DFT results

crystal	space group	system	method	result
AlBNP	P3m1, no. 156	-	DFT-r2SCAN	volume per atom 11.5 Å3/atom
tin monoxide (SnO)	-	ultrathin sheet	revPBE	calculated smallest direct gap 2.879 eV